Computed values

KH2PO3S (space group Cm, No. 8), +3% biaxial strain in the (100) plane / PBEsol (remark: doubtful) / hole mass (harmonic mean over directions): 8.000 m_e
AgNO3 (space group R3m, No. 160) / PBEsol+D3 / hole mass (harmonic mean over directions): 2.070 m_e
In2SeS (space group Pmn2_1, No. 31) / PBEsol+SOC / hole mass (harmonic mean over directions): 0.636 m_e
InNaClBr (space group Amm2, No. 38) / rev-vdW-DF2 / hole mass (harmonic mean over directions): 0.635 m_e
Ba2SrZr3O9 (space group Pmm2) / PBE (remark: doubtful) / hole mass (harmonic mean over directions): 1.464 m_e
Zr2SrBaO6 (space group R3m, No. 160) / revTPSS / hole mass (harmonic mean over directions): 1.227 m_e
BiAgSeTe (space group R3m, No. 160), +1.2% biaxial strain in the (11-20) plane / PBEsol / hole mass (harmonic mean over directions): 0.258 m_e / energy relative to the unstrained cell: 0.617 meV/atom / mean in-plane stress, positive in tension: 0.333 GPa
Pb2HfSnO6 (space group P4/mmm) / r2SCAN (remark: doubtful) / hole mass (harmonic mean over directions): 1.637 m_e
AlScBi2O6 (space group P-6m2, No. 187) / PBE / hole mass (harmonic mean over directions): 1.390 m_e
CsSb2Se4 (space group P-1, No. 2) / PBEsol / hole mass (harmonic mean over directions): 0.571 m_e
V2NbTaO10 (space group Pm, No. 6), -2% uniaxial strain along [010] / revPBE / hole mass (harmonic mean over directions): 2.869 m_e
Hf4S7Se (space group P3m1, No. 156) / LDA / hole mass (harmonic mean over directions): 0.605 m_e
NaAg3S2 (space group Ibam, No. 72), on the lattice of Ag3CuS2 / PBEsol / hole mass (harmonic mean over directions): 0.422 m_e
Al3YO6 (space group R3, No. 146), on the lattice of InAl3O6 / PBEsol (remark: doubtful) / hole mass (harmonic mean over directions): 1.978 m_e
Mg3S2Se (space group Cm, No. 8) / SCAN (remark: doubtful) / hole mass (harmonic mean over directions): 0.838 m_e
ZnSiO3 (space group R32, No. 155), -1% uniaxial strain along [0001] / PBEsol (remark: doubtful) / hole mass (harmonic mean over directions): 1.270 m_e